Simulation summary

Q: What does PET-OMat-S (machine-learned potential) give for cobalt monoboride (CoB) (space group #63)?
A: The G_Hill is 139.6 GPa, the Young's modulus (Voigt–Reuss–Hill average) is 360.3 GPa, the ν (Hill average) is 0.291, the longitudinal wave speed c_L in a polycrystal is 7.991 km s⁻¹, the transverse acoustic velocity v_T in polycrystalline form is 4.340 km s⁻¹ and the θ_D from elastic constants is 726.4 K.
In the lab, CoB (Pnma) shows a Debye temperature of 696 K (calorimetric, low-temperature specific heat).

Q: What does DD-PBE0 give for Nb substituting for In in In2S3 (space group R-3c) (1 in 12) (remark: doubtful: the k-mesh, or the interpolation on it, may be too coarse)?
A: The calculated maximum gap around the Fermi energy is 0.773 eV, the calculated HOMO-LUMO gap is 0.000 eV, the net magnetic moment of the simulation cell (spin only) is 0.500 Bohr magnetons and the maximum spin magnetic moment on a single atom is 0.336 Bohr magnetons.
As measured, undoped In2S3 (β, I41/amd) has a band gap of 2.0 eV (direct).

Q: What does r²SCAN+rVV10 give for Y2CrMoCSi2 (010) (space group #8) (thickness t = 7.4 Å)?
A: The workfunction is 3.90 eV.

Task: estimate the hybrid DFT (HSE06) result for ZrAsS (100) (space group #71) (thickness t = 3.6 Å) (remark: doubtful).
Answer: calculated band gap E_g 0.45 eV

Q: What does TASK give for a Se-for-O substitution (Se_O) (4-fold site) in A-type gadolinium oxide (1 out of 18)?
A: The net magnetic moment of the simulation cell (spin only) is 84 Bohr magnetons and the maximum spin magnetic moment on a single atom is 6.753 Bohr magnetons.

Q: What does r²SCAN+D3(BJ)-ATM give for the (110) surface of BaGeAs2 (space group I-42d) (15.8 Å film)?
A: The valence band maximum below the vacuum level is 3.80 eV.

Task: estimate the hybrid DFT (HSE06) result for a Cd-for-Au substitution (Cd_Au) (5-fold site) in Sr2Au3Ga4Bi (space group #21) (1 out of 9).
Answer: substitution energy 1.00 eV

Q: What does r²SCAN+SOC give for a neutral Pt vacancy in Pt3Pd5 (space group R-3m) (32-atom cell)?
A: The density of electronic states g(E) within roughly 0.4 eV on either side of the Fermi level is 1.473 states/eV per atom.